rev-vdW-DF2 gives AlH3(N(CH3)3) adsorbed on Rh(111) precovered with 1.3 hfac per nm² (1.57 nm² cell, hfac: hexafluoroacetylacetonate) (remark: it may split as it lands) a shortest Al–Rh bond length between adsorbate and surface of 2.39 Å, a shortest H–Rh bond length between adsorbate and surface of 1.63 Å, a r(Al–N) within the adsorbate of 1.97 Å, a max. C-N bond length (adsorbate) of 1.50 Å and a max. Al-H bond length (adsorbate) of 1.91 Å.